hexagonal AlN(10-10) deposited on cubic SrO(100), lattice match 2 by r²SCAN+rVV10 with HSE06 band edges => valence-band offset (AlN minus SrO) 0.702 eV, conduction-band offset (AlN minus SrO) 1.57 eV
rhombohedral CaGa2As2(20-25) on cubic Ge(111) by r²SCAN+rVV10 => interface separation energy 1.45 J/m², d_min (film–substrate) 2.42 angstrom, dipole potential step across the interface -0.801 eV
face-centered cubic Ag(111) on rhombohedral Y6WO12(10-11) by r²SCAN+rVV10 (remark: this method failed a lab check: work of separation) => interface separation energy 1.05 J/m²
cubic K2SnCl6(100) on tetragonal SnO2(100), lattice match 2 by r²SCAN+rVV10 => interface separation energy 0.321 J/m², d_min (film–substrate) 2.54 angstrom, dipole potential step across the interface -1.71 eV